Computed values

CuF₆LiNa(112̄0) surface (P312), film thickness 7.5 Å by HSE => total magnetic moment per atom 0.19 μB/atom
Fe₂Ge, (10-10) film, thickness ~11 Å, Ni replacing the outermost Fe atoms by GGA-PBEsol => total magnetic moment per atom 1.21 μB/atom
CoFePt₆ (Fm3̄m) by HSE => total magnetic moment per atom 1.09 μB/atom
CoPd3 (I4/mmm), (100) surface, 7.6 Å film by mBEEF => total magnetic moment per atom 0.80 μB/atom
B₂Fe₃Ni (Fmm2) by GGA-PBEsol => total magnetic moment per atom 0.99 μB/atom
CoRuScZr(110) surface (P4mm), film thickness 9.0 Å by HSE => total magnetic moment per atom 0.19 μB/atom
perovskite yttrium orthoferrite(100) surface, film thickness 8.3 Å by HSE (remark: doubtful: the run may have ended in a false, metastable or unconverged electronic or spin state) => total magnetic moment per atom 0.87 μB/atom
alpha-FHoS(100) surface, film thickness 3.7 Å by HSE12s => total magnetic moment per atom 1.33 μB/atom
Cr₃MnO₈ (Cm) by HSE => total magnetic moment per atom 0.75 μB/atom
Co₂NiPt(100) surface (I4/mmm), film thickness 5.4 Å by HSE (remark: doubtful: the cells may be in different spin or electronic states, so their differences needn't come from the stated change) => total magnetic moment per atom 1.40 μB/atom
Fe5Ni7 (Cmmm) by r²SCAN => total magnetic moment per atom 1.59 μB/atom
CaCo2Sb2 (I4/mmm), (100) surface, 8.5 Å film by optPBE-vdW => total magnetic moment per atom 0.45 μB/atom
Ru2CoCu (P-6m2) by HSE (remark: doubtful) => total magnetic moment per atom 0.41 μB/atom
Bi₂NiRb₂ (Cmcm) by LDA => total magnetic moment per atom 0.01 μB/atom
FePt (C2/m), (100) surface, 17.3 Å film by rev-vdW-DF2 => total magnetic moment per atom 1.63 μB/atom
B₄Mn₂Ta(010) surface (Immm), film thickness 6.2 Å by HSE => total magnetic moment per atom 0.81 μB/atom
CoHfIrZr (F4̄3m) by r2SCAN+rVV10 (remark: not the ground state) => total magnetic moment per atom 0.45 μB/atom
Au₅Re (Amm2) by HSE => total magnetic moment per atom 0.46 μB/atom
Cu₄Ni₄Pd(100) surface (I4/mmm), film thickness 7.6 Å by MS-B86bl => total magnetic moment per atom 0.26 μB/atom
NdSF (P4/nmm) by HSE => total magnetic moment per atom 1.00 μB/atom
Co₃Ge₂Ru₃Si (P6̄2m) by HISS (remark: doubtful: the cell isn't fully relaxed) => total magnetic moment per atom 0.95 μB/atom
CoIr₂Ti₄(0001) surface (R3̄m), film thickness 13.8 Å by r²SCAN => total magnetic moment per atom 0.16 μB/atom
vanadium ditelluride (VTe₂) (R3m), sheet, 2L by vdW-DF2 => total magnetic moment per atom 0.32 μB/atom
NiAs-type CoSb (P63/mmc), (11-20) surface, 5.7 Å film by GGA-PBEsol => total magnetic moment per atom 0.19 μB/atom